BaSrTiSnO6 (Pmmm) was studied in r²SCAN (remark: doubtful: it includes the strain energy of another functional's geometry), where its alloy formation enthalpy from the P4/mmm parent compounds Ba2TiSnO6 and Sr2TiSnO6 equals 3.479 meV/atom.